Relaxed structures from a DFT study of Nb on N's site in free-standing monolayer h-BN

They can include metastable forms and reference structures, such as a clean host or a free molecule. Learned potentials proposed many of the starting structures, and made any amorphous part.

A slab (B81N80Nb, charge +1, net moment 1 μB), relaxed in HSE06:
162
Lattice="22.4557 0 0 -11.2278 19.4472 0 0 0 16" pbc="T T F"
B 9.982 -0.001 7.037
B 12.474 -0.001 7.036
N 7.491 1.441 7.036
N 9.982 1.441 7.023
N 12.474 1.441 7.022
N 14.965 1.441 7.035
B 8.739 2.163 7.032
B 11.228 2.163 7.025
B 13.717 2.163 7.032
N 8.735 3.604 7.05
N 11.228 3.604 7.042
N 0 18.725 7.046
B 14.967 -0.002 7.05
N 2.529 1.425 7.137
N 5.003 1.44 7.063
N 17.453 1.44 7.061
N 19.927 1.425 7.134
B 3.775 2.161 7.107
B 6.253 2.163 7.056
B 16.203 2.163 7.056
B 18.681 2.161 7.106
N 6.242 3.604 7.087
N 13.721 3.604 7.052
N 16.214 3.604 7.09
B 7.493 4.327 7.086
B 9.983 4.326 7.061
B 12.473 4.326 7.063
B 14.963 4.327 7.09
N 7.488 5.765 7.133
N 9.981 5.766 7.101
N 12.475 5.766 7.103
N 14.968 5.765 7.14
B 8.737 6.488 7.137
B 11.228 6.488 7.123
B 13.719 6.488 7.142
N -3.743 16.564 7.145
N -1.248 16.563 7.115
N 1.248 16.563 7.111
N 3.744 16.564 7.137
B -2.494 17.283 7.101
B 0 17.283 7.087
B 2.494 17.283 7.096
B 4.989 17.283 7.143
N -4.991 18.725 7.091
N -2.495 18.725 7.056
N 2.495 18.725 7.052
N 4.991 18.725 7.086
B -6.232 19.442 7.108
B -3.739 19.445 7.054
B 6.232 19.442 7.104
N 3.748 3.6 7.21
N 18.708 3.6 7.212
B 5.005 4.327 7.168
B 17.451 4.327 7.172
N 4.995 5.762 7.224
N 17.461 5.762 7.231
B 6.246 6.487 7.192
B 16.21 6.487 7.201
N 6.241 7.925 7.227
N 8.735 7.927 7.183
N 11.228 7.928 7.172
N 13.721 7.927 7.19
N 16.215 7.925 7.238
B 7.49 8.648 7.218
B 9.982 8.649 7.198
B 12.474 8.649 7.202
B 14.966 8.648 7.228
N 7.488 10.087 7.249
N 9.981 10.089 7.243
N 12.475 10.089 7.248
B 0 12.962 7.244
B 2.496 12.962 7.241
N -4.991 14.405 7.239
N -2.495 14.402 7.204
N 0 14.401 7.191
N 2.496 14.402 7.196
N 4.991 14.405 7.226
B -3.743 15.123 7.196
B -1.247 15.122 7.169
B 1.247 15.122 7.164
B 3.743 15.123 7.185
B 6.238 15.124 7.244
N -6.239 16.566 7.225
N 6.239 16.566 7.216
B -4.989 17.283 7.151
N -7.485 18.724 7.218
N 7.485 18.724 7.213
B 3.755 6.486 7.3
B 18.701 6.486 7.307
N -3.746 7.92 7.317
N 3.746 7.92 7.307
B -2.499 8.642 7.347
B 2.499 8.642 7.339
B 4.996 8.646 7.269
B 17.46 8.646 7.281
N -4.992 10.084 7.288
N -2.496 10.079 7.325
N 0 10.076 7.339
N 2.496 10.079 7.315
N 4.992 10.084 7.274
N 14.968 10.087 7.26
B -6.241 10.807 7.277
B -3.745 10.803 7.296
B -1.248 10.802 7.314
B 1.248 10.801 7.309
B 3.745 10.803 7.284
B 6.241 10.807 7.263
B 8.735 10.809 7.26
B 11.228 10.809 7.266
B 13.721 10.809 7.269
N -6.24 12.247 7.281
N -3.743 12.242 7.273
N -1.248 12.24 7.272
N 1.248 12.24 7.267
N 3.743 12.242 7.26
N 6.24 12.247 7.268
N 8.735 12.25 7.292
N 11.228 12.251 7.311
N 13.721 12.25 7.3
B -7.488 12.969 7.294
B -4.991 12.964 7.265
B -2.495 12.962 7.251
B 4.991 12.964 7.251
B 7.488 12.969 7.283
B 9.981 12.971 7.322
B 12.474 12.97 7.326
N -7.489 14.412 7.3
N 7.489 14.412 7.29
B -8.735 15.132 7.343
B -6.238 15.124 7.255
B 8.735 15.132 7.335
B -7.483 17.28 7.272
B 7.483 17.28 7.265
B -8.723 19.43 7.307
B 8.723 19.43 7.304
B 1.358 2.134 7.421
B 21.098 2.134 7.419
B 2.528 4.33 7.371
B 19.929 4.329 7.373
N -2.501 5.756 7.384
N 2.502 5.756 7.379
B -1.254 6.482 7.418
B 1.255 6.482 7.415
N -1.249 7.913 7.392
N 1.249 7.914 7.388
B 0 8.641 7.377
N 9.982 14.415 7.364
N 12.474 14.415 7.368
B 11.228 15.133 7.402
N -8.738 16.579 7.359
N 8.738 16.579 7.353
N -1.258 3.581 7.502
N 1.259 3.581 7.503
B 0 4.326 7.475
N 0 5.748 7.458
N 11.228 16.581 7.474
B -9.983 17.3 7.456
B 9.982 17.3 7.453
N -9.983 18.757 7.548
N 9.982 18.757 7.546
B 0 0.031 7.803
Nb -0.001 2.053 8.978

A slab (B81N80Nb, charge +2, net moment 2 μB), relaxed in rev-vdW-DF2:
162
Lattice="22.5838 0 0 -11.2919 19.5581 0 0 0 16" pbc="T T F"
B 7.541 -0.002 7.035
B 10.041 -0.001 7.01
B 12.543 -0.001 7.008
B 15.043 -0.002 7.031
N 7.539 1.449 7.026
N 10.04 1.449 7.002
N 12.543 1.449 7
N 15.045 1.449 7.023
B 8.795 2.177 7.019
B 11.292 2.177 7.004
B 13.788 2.177 7.016
N 8.787 3.626 7.042
N 11.292 3.626 7.024
N 13.796 3.626 7.039
B 10.042 4.354 7.047
B 12.542 4.354 7.046
B 0 17.38 7.05
N -2.507 18.831 7.029
N 0 18.83 7.015
N 2.507 18.831 7.026
N 5.042 1.448 7.066
N 17.541 1.448 7.064
B 3.823 2.179 7.126
B 6.303 2.178 7.058
B 16.281 2.178 7.055
B 18.761 2.179 7.124
N 6.283 3.625 7.099
N 16.301 3.625 7.096
B 7.543 4.354 7.087
B 15.04 4.355 7.084
N 7.533 5.799 7.134
N 10.039 5.801 7.088
N 12.545 5.801 7.086
N 15.05 5.799 7.131
B 8.79 6.527 7.129
B 11.292 6.527 7.107
B 13.793 6.528 7.126
N 0 14.479 7.146
B -1.254 15.205 7.125
B 1.254 15.205 7.124
N -3.764 16.657 7.112
N -1.255 16.655 7.075
N 1.255 16.655 7.073
N 3.764 16.657 7.109
B -5.011 17.378 7.124
B -2.505 17.38 7.067
B 2.505 17.38 7.064
B 5.011 17.378 7.121
N -5.013 18.831 7.073
N 5.013 18.831 7.07
B -6.251 19.553 7.095
B 6.251 19.553 7.092
N 2.564 1.431 7.158
N 20.019 1.431 7.157
N 3.777 3.619 7.243
N 18.807 3.619 7.242
B 5.046 4.356 7.189
B 17.537 4.356 7.187
N 5.027 5.795 7.239
N 17.557 5.795 7.237
B 6.288 6.527 7.197
B 16.295 6.527 7.194
N 6.278 7.97 7.225
N 8.786 7.973 7.173
N 11.292 7.974 7.154
N 13.798 7.974 7.17
N 16.306 7.97 7.222
B 7.536 8.698 7.21
B 10.04 8.699 7.183
B 12.544 8.699 7.181
B 15.048 8.698 7.207
N 7.531 10.145 7.237
N 10.039 10.148 7.227
N 12.545 10.148 7.226
N 15.052 10.145 7.235
B 6.278 10.867 7.249
B 8.786 10.87 7.246
B 11.292 10.87 7.247
B 13.798 10.87 7.245
B 16.306 10.867 7.248
N -3.765 12.309 7.233
N -1.255 12.304 7.226
N 1.255 12.304 7.226
N 3.765 12.309 7.233
B -5.02 13.035 7.23
B -2.51 13.033 7.206
B 0 13.032 7.199
B 2.51 13.033 7.206
B 5.02 13.035 7.229
N -5.02 14.485 7.205
N -2.51 14.481 7.161
N 2.51 14.481 7.159
N 5.02 14.485 7.203
B -6.271 15.205 7.228
B -3.762 15.205 7.158
B 3.762 15.205 7.156
B 6.271 15.205 7.226
N -6.272 16.659 7.2
N 6.272 16.659 7.197
B -7.517 17.372 7.248
B 7.517 17.372 7.246
N -7.518 18.829 7.195
N 7.518 18.829 7.193
B 3.784 6.524 7.308
B 18.8 6.524 7.307
N -3.768 7.962 7.301
N 3.768 7.962 7.302
B -2.517 8.691 7.322
B 0 8.688 7.347
B 2.517 8.691 7.322
B 5.028 8.695 7.261
B 17.555 8.695 7.259
N -5.022 10.139 7.258
N -2.511 10.132 7.289
N 0 10.127 7.3
N 2.511 10.131 7.289
N 5.022 10.139 7.26
B -3.768 10.863 7.261
B -1.256 10.86 7.273
B 1.256 10.86 7.273
B 3.768 10.863 7.261
N -6.277 12.316 7.251
N 6.277 12.316 7.251
N 8.785 12.321 7.277
N 11.292 12.323 7.292
N 13.798 12.321 7.277
B -7.53 13.04 7.269
B 7.53 13.04 7.268
B 10.038 13.042 7.305
B 12.545 13.042 7.305
N -7.532 14.494 7.277
N 7.532 14.494 7.275
N 10.039 14.5 7.344
N 12.544 14.5 7.344
B -8.783 15.213 7.321
B 8.783 15.213 7.32
N -8.787 16.677 7.339
N 8.787 16.677 7.337
B -8.744 19.538 7.27
B 8.744 19.538 7.269
B 1.401 2.13 7.448
B 0 4.359 7.446
B 2.558 4.355 7.4
B 20.026 4.355 7.4
N -2.516 5.782 7.392
N 0 5.776 7.434
N 2.516 5.782 7.392
B -1.267 6.521 7.403
B 1.266 6.521 7.403
N -1.257 7.953 7.366
N 1.257 7.953 7.366
B 11.292 15.214 7.374
N 11.292 16.683 7.431
B -10.036 17.387 7.414
B 10.036 17.387 7.413
B 21.182 2.13 7.451
N -1.259 3.587 7.528
N 1.258 3.587 7.527
N -10.038 18.88 7.462
N 10.038 18.88 7.461
B 11.292 19.549 7.591
Nb 0.001 2.284 9

A slab (B81N80Nb, charge +1, net moment 1 μB), relaxed in rev-vdW-DF2:
162
Lattice="22.5838 0 0 -11.2919 19.5581 0 0 0 16" pbc="T T F"
Nb -0.532 1.137 7.073
B 1.23 2.161 8.218
N 2.482 1.436 8.473
N 20.087 1.465 8.546
N 1.23 3.606 8.482
N 3.751 3.616 8.544
B 12.547 0.003 8.634
B 15.055 0.004 8.617
B 17.562 0.005 8.589
N 5.006 1.447 8.629
N 7.522 1.449 8.647
N 10.035 1.45 8.643
N 12.546 1.451 8.635
N 15.057 1.453 8.631
N 17.568 1.457 8.609
B 3.752 2.169 8.553
B 6.268 2.173 8.63
B 8.779 2.174 8.643
B 11.288 2.175 8.645
B 13.796 2.178 8.646
B 18.797 2.197 8.633
B -1.287 2.28 8.628
N 6.265 3.62 8.617
N 8.777 3.622 8.645
B 2.499 4.339 8.573
B 5.012 4.344 8.606
B 7.523 4.345 8.644
N 6.283 16.664 8.644
B 2.512 17.387 8.647
B 5.022 17.386 8.63
B 7.532 17.378 8.622
N 0.002 18.836 8.65
N 2.514 18.837 8.626
N 5.027 18.839 8.603
N 7.539 18.839 8.576
N 10.059 18.835 8.563
B -11.215 19.477 8.638
B 8.778 19.554 8.574
B 2.532 0 8.71
B 5.027 0.001 8.701
B 7.531 0.001 8.68
B 10.038 0.002 8.656
B 16.301 2.183 8.652
N 11.288 3.623 8.66
N 13.799 3.625 8.677
N 16.308 3.627 8.708
B 10.033 4.347 8.665
B 12.541 4.349 8.685
B 0.01 4.366 8.718
B 15.047 4.352 8.716
N 2.501 5.785 8.677
N 5.012 5.789 8.657
N 7.523 5.792 8.672
N 10.033 5.794 8.692
N 12.543 5.796 8.72
B 3.761 6.514 8.694
B 6.269 6.516 8.688
B 8.779 6.517 8.701
B 11.287 6.519 8.724
N 3.761 7.962 8.743
N 6.27 7.964 8.732
N 8.779 7.965 8.739
B 5.021 13.037 8.749
N 0.004 14.49 8.74
N 2.515 14.49 8.717
N 5.025 14.49 8.713
N 7.532 14.486 8.735
B -1.251 15.214 8.745
B 1.258 15.214 8.708
B 3.768 15.213 8.693
B 6.277 15.209 8.697
B 8.786 15.199 8.739
N -1.251 16.663 8.71
N 1.26 16.663 8.672
N 3.772 16.664 8.653
N 8.792 16.658 8.666
B -2.506 17.386 8.718
B 0.003 17.387 8.675
B 10.047 17.353 8.674
N -5.017 18.835 8.72
N -2.508 18.835 8.682
N 18.818 3.629 8.773
B 17.553 4.358 8.777
N 0.002 5.799 8.799
N 15.052 5.797 8.764
N 17.56 5.799 8.837
B 1.26 6.526 8.753
B 13.795 6.521 8.76
B 16.302 6.525 8.816
N 1.256 7.968 8.794
N 11.289 7.966 8.76
N 13.798 7.968 8.796
N 16.307 7.97 8.842
B 0.003 8.697 8.838
B 2.512 8.694 8.777
B 5.017 8.689 8.75
B 7.525 8.688 8.751
B 10.034 8.689 8.766
B 12.542 8.69 8.795
B 15.051 8.693 8.831
N 0.002 10.142 8.828
N 2.511 10.141 8.789
N 5.018 10.138 8.77
N 7.527 10.138 8.776
N 10.035 10.138 8.798
N 12.545 10.139 8.827
B -1.252 10.869 8.837
B 1.258 10.868 8.799
B 3.766 10.865 8.776
B 6.273 10.862 8.773
B 8.781 10.86 8.793
B 11.29 10.859 8.826
N -3.762 12.316 8.845
N -1.252 12.316 8.809
N 1.258 12.316 8.777
N 3.767 12.315 8.762
N 6.275 12.313 8.766
N 8.783 12.311 8.797
N 11.292 12.31 8.848
B -2.506 13.041 8.815
B 0.003 13.041 8.776
B 2.513 13.04 8.752
B 7.529 13.032 8.769
B 10.038 13.029 8.819
N -5.015 14.488 8.845
N -2.506 14.489 8.787
N 10.04 14.484 8.801
B -3.76 15.213 8.801
B 11.296 15.196 8.845
N -3.761 16.662 8.766
N 11.298 16.656 8.82
B -5.013 17.386 8.78
N -7.522 18.835 8.773
N -1.26 3.663 8.89
B -2.528 4.377 8.889
N -2.517 5.81 8.91
B -1.255 6.529 8.881
B 18.809 6.534 8.882
N -3.767 7.975 8.883
N -1.254 7.971 8.879
B -5.024 8.698 8.866
B -2.511 8.699 8.882
N -5.019 10.144 8.867
N -2.508 10.143 8.863
N 15.054 10.141 8.852
B -6.274 10.865 8.864
B -3.764 10.868 8.861
B 13.8 10.862 8.854
N -6.271 12.313 8.871
N 13.802 12.311 8.879
B -7.525 13.032 8.885
B -5.016 13.038 8.856
B 12.548 13.029 8.878
N -7.523 14.482 8.898
N 12.549 14.482 8.897
B -8.774 15.197 8.913
B -6.268 15.209 8.87
N -8.771 16.649 8.927
N -6.269 16.661 8.85
B -10.017 17.356 8.914
B -7.518 17.381 8.867
N -10.002 18.812 8.899

A slab (B81N80Nb, net moment 2 μB), relaxed in rev-vdW-DF2:
162
Lattice="22.5838 0 0 -11.2919 19.5581 0 0 0 16" pbc="T T F"
Nb 0 1.419 6.779
B 1.313 2.223 8.34
B 21.271 2.224 8.342
B 11.292 19.488 8.4
N 2.526 1.451 8.633
N 20.058 1.451 8.634
B 2.511 -0.002 8.744
B 20.072 -0.002 8.743
N -1.262 3.633 8.734
N 1.261 3.633 8.732
N -10.034 18.819 8.737
N 10.035 18.819 8.736
B 3.77 2.174 8.836
B 18.814 2.174 8.837
B 0 4.35 8.81
N 3.768 3.623 8.901
N 18.816 3.623 8.903
B -2.51 4.347 8.909
B 2.51 4.348 8.907
B -10.036 17.384 8.947
B 10.036 17.384 8.946
N -7.531 18.837 8.919
N 7.531 18.837 8.918
B 5.018 0.001 8.974
B 17.566 0.001 8.973
N 5.021 1.449 8.952
N 17.563 1.449 8.953
B 6.273 2.173 9.032
B 16.31 2.173 9.032
B 5.018 4.346 9.017
B 17.565 4.346 9.019
N -2.51 5.793 9.044
N 0 5.79 8.999
N 2.51 5.793 9.042
N -8.782 16.662 9.047
N 8.782 16.661 9.045
N 11.292 16.66 8.999
B -7.53 17.388 9.023
B 7.53 17.388 9.021
B 7.527 0 9.093
B 10.037 0 9.144
B 12.547 0 9.143
B 15.057 0 9.092
N 7.528 1.449 9.084
N 10.037 1.449 9.139
N 12.547 1.449 9.138
N 15.056 1.449 9.084
B 8.782 2.173 9.119
B 11.292 2.173 9.145
B 13.802 2.173 9.119
N 6.274 3.622 9.05
N 8.782 3.622 9.129
N 13.801 3.622 9.13
N 16.31 3.622 9.052
B 7.527 4.346 9.11
B 15.056 4.346 9.111
N 5.019 5.794 9.089
N 7.528 5.795 9.142
N 15.056 5.795 9.143
N 17.565 5.794 9.092
B -3.763 6.517 9.104
B -1.254 6.515 9.066
B 1.254 6.515 9.065
B 3.763 6.517 9.102
B 6.272 6.518 9.14
B 16.312 6.518 9.142
N -1.254 7.963 9.147
N 1.254 7.963 9.146
N 10.037 14.49 9.147
N 12.546 14.49 9.148
B -8.783 15.215 9.126
B 8.783 15.215 9.125
B 11.292 15.215 9.105
N -6.275 16.664 9.099
N -3.765 16.662 9.149
N 3.765 16.662 9.147
N 6.275 16.664 9.096
B -5.02 17.386 9.102
B 5.02 17.386 9.1
N -5.021 18.835 9.059
N -2.51 18.834 9.133
N 2.51 18.834 9.132
N 5.021 18.835 9.058
N 11.292 3.622 9.153
B 10.037 4.346 9.154
B 12.547 4.346 9.154
N 10.037 5.795 9.173
N 12.547 5.795 9.174
B 8.782 6.519 9.173
B 11.292 6.52 9.186
B 13.802 6.519 9.174
N -3.763 7.966 9.164
N 3.763 7.966 9.162
N 6.273 7.967 9.181
N 8.782 7.968 9.197
N 11.292 7.969 9.205
N 13.801 7.968 9.199
N 16.311 7.967 9.183
B -5.018 8.691 9.189
B -2.508 8.689 9.176
B 0 8.688 9.168
B 2.508 8.689 9.175
B 5.018 8.691 9.187
B 7.527 8.692 9.201
B 10.037 8.693 9.21
B 12.547 8.693 9.211
B 15.057 8.692 9.203
N -5.018 10.14 9.213
N -2.509 10.139 9.209
N 0 10.138 9.205
N 2.509 10.139 9.207
N 5.018 10.14 9.211
N 7.528 10.142 9.216
N 10.037 10.142 9.219
N 12.547 10.142 9.22
N 15.056 10.142 9.218
B -6.273 10.866 9.218
B -3.763 10.864 9.216
B -1.254 10.863 9.214
B 1.254 10.863 9.213
B 3.763 10.864 9.214
B 6.273 10.866 9.215
B 8.782 10.867 9.217
B 11.292 10.867 9.218
B 13.801 10.867 9.219
N -6.273 12.315 9.214
N -3.764 12.314 9.219
N -1.255 12.313 9.221
N 1.255 12.313 9.22
N 3.764 12.314 9.217
N 6.273 12.315 9.212
N 8.783 12.316 9.208
N 11.292 12.316 9.205
N 13.801 12.316 9.209
B -7.528 13.041 9.2
B -5.019 13.04 9.209
B -2.509 13.038 9.216
B 0 13.038 9.218
B 2.509 13.038 9.214
B 5.019 13.04 9.206
B 7.528 13.041 9.198
B 10.037 13.042 9.191
B 12.546 13.042 9.192
N -7.528 14.49 9.167
N -5.02 14.489 9.186
N -2.51 14.488 9.202
N 0 14.487 9.208
N 2.51 14.488 9.2
N 5.02 14.489 9.184
N 7.528 14.49 9.165
B -6.274 15.215 9.154
B -3.765 15.213 9.181
B -1.255 15.212 9.197
B 1.255 15.212 9.196
B 3.765 15.213 9.178
B 6.274 15.215 9.151
N -1.255 16.661 9.177
N 1.255 16.661 9.176
B -2.51 17.385 9.154
B 0 17.385 9.171
B 2.51 17.385 9.152
N 0 18.834 9.156

A slab (B81N80Nb, charge -1, net moment 1 μB), relaxed in rev-vdW-DF2:
162
Lattice="22.5838 0 0 -11.2919 19.5581 0 0 0 16" pbc="T T F"
Nb 0 1.43 6.715
B 1.295 2.216 8.28
B 21.289 2.216 8.28
B 11.292 19.497 8.305
N 2.519 1.448 8.66
N 20.065 1.448 8.661
N -10.034 18.824 8.746
N 10.034 18.824 8.747
B 2.499 0.005 8.781
B 20.085 0.005 8.782
N -1.256 3.63 8.752
N 1.256 3.63 8.753
B 3.75 2.166 8.86
B 18.833 2.166 8.861
N 3.764 3.622 8.914
N 18.82 3.622 8.914
B -2.494 4.336 8.929
B 0 4.337 8.85
B 2.494 4.336 8.929
B 5.01 0 9.024
B 17.574 0 9.026
N 5.016 1.448 8.994
N 17.568 1.447 8.996
B 5.007 4.339 9.032
B 17.577 4.339 9.032
N 11.292 16.663 8.996
B -10.038 17.404 8.955
B 10.038 17.404 8.956
N -7.531 18.837 8.972
N 7.531 18.837 8.974
B 7.522 -0.001 9.142
B 15.061 -0.001 9.144
N 7.526 1.448 9.124
N 15.058 1.448 9.125
B 6.263 2.17 9.064
B 16.32 2.17 9.066
N 6.271 3.62 9.072
N 16.313 3.62 9.072
B 7.521 4.343 9.128
B 15.063 4.343 9.128
N -2.506 5.79 9.083
N 0 5.789 9.055
N 2.506 5.79 9.084
N 5.016 5.792 9.112
N 17.568 5.792 9.111
B -3.755 6.51 9.135
B -1.25 6.508 9.117
B 1.25 6.508 9.117
B 3.755 6.51 9.137
B -8.784 15.224 9.149
B 11.292 15.228 9.106
N -8.782 16.665 9.077
N 8.782 16.665 9.08
B -7.533 17.395 9.066
B 7.533 17.395 9.069
N -5.02 18.834 9.115
N 5.02 18.834 9.118
B 10.035 -0.001 9.191
B 12.548 -0.001 9.192
N 10.036 1.448 9.176
N 12.547 1.448 9.177
B 8.778 2.171 9.151
B 11.292 2.171 9.177
B 13.806 2.171 9.152
N 8.781 3.621 9.151
N 11.292 3.621 9.175
N 13.803 3.621 9.152
B 10.035 4.344 9.171
B 12.549 4.344 9.171
N 7.526 5.794 9.156
N 10.036 5.794 9.184
N 12.547 5.794 9.183
N 15.058 5.794 9.155
B 6.266 6.515 9.16
B 8.779 6.518 9.184
B 11.292 6.519 9.194
B 13.805 6.518 9.184
B 16.318 6.515 9.158
N -3.761 7.964 9.203
N -1.253 7.964 9.205
N 1.253 7.964 9.205
N 3.761 7.964 9.205
N 6.271 7.966 9.205
N 8.781 7.968 9.209
N 11.292 7.969 9.211
N 13.802 7.968 9.208
N 16.313 7.966 9.203
B -5.014 8.688 9.221
B -2.506 8.686 9.227
B 0 8.685 9.229
B 2.506 8.686 9.228
B 5.014 8.688 9.223
B 7.525 8.692 9.219
B 10.036 8.694 9.218
B 12.548 8.694 9.217
B 15.059 8.692 9.218
N 7.527 10.142 9.239
N 10.037 10.143 9.228
N 12.547 10.143 9.228
N 15.057 10.142 9.237
B -6.272 10.866 9.247
B 6.272 10.866 9.25
B 8.782 10.869 9.234
B 11.292 10.871 9.225
B 13.802 10.869 9.232
N -6.273 12.316 9.249
N 8.782 12.317 9.228
N 11.292 12.318 9.213
N 13.801 12.317 9.226
B -7.528 13.045 9.227
B 7.528 13.045 9.229
B 10.037 13.048 9.202
B 12.546 13.048 9.201
N -7.528 14.491 9.199
N -5.019 14.489 9.237
N 5.019 14.489 9.24
N 7.528 14.491 9.202
N 10.037 14.492 9.159
N 12.547 14.492 9.158
B -6.276 15.219 9.198
B -3.765 15.214 9.238
B 3.765 15.214 9.24
B 6.276 15.219 9.201
B 8.784 15.224 9.151
N -6.274 16.664 9.15
N -3.764 16.661 9.209
N -1.255 16.66 9.239
N 1.255 16.66 9.24
N 3.764 16.661 9.211
N 6.274 16.664 9.153
B -5.022 17.388 9.158
B -2.511 17.386 9.212
B 0 17.385 9.23
B 2.511 17.386 9.214
B 5.022 17.388 9.161
N -2.51 18.833 9.187
N 0 18.833 9.209
N 2.51 18.833 9.189
N -5.017 10.14 9.25
N -2.508 10.139 9.264
N 0 10.139 9.269
N 2.508 10.139 9.265
N 5.017 10.14 9.253
B -3.762 10.864 9.264
B -1.254 10.862 9.275
B 1.254 10.862 9.276
B 3.762 10.864 9.266
N -3.764 12.314 9.271
N -1.254 12.314 9.284
N 1.254 12.314 9.285
N 3.764 12.314 9.273
N 6.273 12.316 9.252
B -5.019 13.041 9.254
B -2.509 13.038 9.275
B 0 13.038 9.283
B 2.509 13.038 9.276
B 5.019 13.041 9.257
N -2.509 14.488 9.263
N 0 14.487 9.273
N 2.509 14.488 9.265
B -1.255 15.212 9.26
B 1.255 15.212 9.261
